First-principles data

ordered Pb4C3Sn0.5Ge0.5 (space group #216)
functional: r2SCAN
average DOS within approximately ±0.4 eV of the Fermi level: 0.275 states/eV per atom

HfTi3N4 (space group R-3m), W substituting for Hf, 1 in 4
functional: r2SCAN
average DOS within approximately ±0.4 eV of the Fermi level: 0.373 states/eV per atom

S-MgCuAl2, Ni replacing Cu, 25% Ni doping
functional: PBE
average DOS within approximately ±0.4 eV of the Fermi level: 0.307 states/eV per atom

ZrTi2N3 (space group P-3m1)
functional: PBE+rVV10L
average DOS within approximately ±0.4 eV of the Fermi level: 0.388 states/eV per atom

NiSi2 (space group Fm-3m), In substituting for Si, 1 in 16
functional: rSCAN
average DOS within approximately ±0.4 eV of the Fermi level: 0.262 states/eV per atom

TaMoS3Se (space group #156), As replacing S (site 2 of 3), 16.7% As doping
functional: r2SCAN+D3(BJ)
remark: doubtful
average DOS within approximately ±0.4 eV of the Fermi level: 0.520 states/eV per atom

Sc4Co7Ge6 (space group #229)
functional: revPBE
average DOS within approximately ±0.4 eV of the Fermi level: 0.577 states/eV per atom

Ta2NbWC4 (space group #156)
functional: PBE
average DOS within approximately ±0.4 eV of the Fermi level: 0.252 states/eV per atom

Co3NiSi8 (space group #139), neutral Co self-interstitial, supercell size: 24 atoms
functional: revPBE
average DOS within approximately ±0.4 eV of the Fermi level: 0.244 states/eV per atom

ordered Sn0.25Si0.75 (space group #122)
functional: PBEsol
average DOS within approximately ±0.4 eV of the Fermi level: 0.385 states/eV per atom

ordered Ba0.5Sr0.5TaO3 (space group #123)
functional: PW91
average DOS within approximately ±0.4 eV of the Fermi level: 0.243 states/eV per atom

PbSi11 (space group #156), Al replacing Si (site 5 of 11), 1/44 substitution
functional: PBE
average DOS within approximately ±0.4 eV of the Fermi level: 0.070 states/eV per atom